## Ag3Cu3Sn2 (P-6m2), +1.2% uniaxial strain along [1-100]
MACE-MPA-0 (machine-learned potential) results
volume: 17.1 Å³/atom

## BiInS2 (P-6m2), pressurized to 3 GPa
AM05 results
mean Fermi velocity: 3.987 10⁵ m/s

## BaSrZrTiO6 (P42/m)
PBEsol results
lattice constant a: 5.705 Å
lattice constant c: 8.089 Å
density: 5.803 g/cm³
mean distance to the nearest neighbour: 2.132 Å

## ordered PtNiGe0.5Si1.5 (P4mm)
PET-OMat-S (machine-learned potential) results
energy of formation: -0.39 eV/atom

## HfN3NbZr (P3m1)
PET-OMat-S (machine-learned potential) results
shear modulus (Hill average): 121.4 GPa
Young's modulus (Hill average): 314.3 GPa
elastic constant C11: 401.8 GPa
elastic constant C12: 156.9 GPa
elastic constant C13: 203.0 GPa
elastic constant C33: 364.3 GPa

## 1T-PtSe2 (P-3m1), +3% biaxial strain in the (0001) plane, other dimensions held
LDA results
remark: without LO-TO splitting
top optical phonon: 215 cm-1

## Fe2MnNi8Pd (P4mm)
PET-OMat-S (machine-learned potential) results
volume: 11.5 Å³/atom

## germanium monosulfide, freestanding sheet, at the lattice parameters of GeSe
HSE06 results
calculated band gap: 2.41 eV

## strontium peroxide (I4/mmm)
r²SCAN results
remark: doubtful
hole mass (harmonic mean over directions): 2.427 m_e

## ordered Hf0.5Ti0.5WO4 (Pmmm), biaxially strained by -2.4% in the (010) plane
r²SCAN results
density of states within about 0.4 eV of the Fermi level: 0.542 states/eV per atom
energy relative to the unstrained cell: 25.96 meV/atom
mean in-plane stress, positive in tension: -15.76 GPa

## ordered Rb3OCl0.5I0.5 (P4/mmm)
PBE results
density: 3.347 g/cm³
mean distance to the nearest neighbour: 3.018 Å
lattice constant a: 5.598 Å
lattice constant c: 11.19 Å
mean distance from the Rb site to its 2 nearest neighbours: 2.799 Å

## AgAsSe2 (P3m1)
HSE06@PBE results
calculated smallest direct gap: 0.765 eV
measured: AgAsSe2 (rocksalt (B1), Fm-3m): band gap = 0.9 eV

## AsNiV (F-43m), at the lattice parameters of VNiSb
PBE results
net moment: 0.67 μB/atom

## ordered AlSe0.5S0.5, freestanding sheet, at the lattice parameters of Ga2SeS
PBEsol results
electron affinity: 4.08 eV

## sodium orthovanadate (I-42m), biaxially strained by +2.4% in the (001) plane
SevenNet-l3i5 (machine-learned potential) results
volume: 15.7 Å³/atom

## Al7Ni (P-6m2), biaxially strained by +0.75% in the (0001) plane
PBEsol results
density of states within about 0.2 eV of the Fermi level: 0.393 states/eV per atom
energy relative to the unstrained cell: 0.895 meV/atom
mean in-plane stress, positive in tension: 1.333 GPa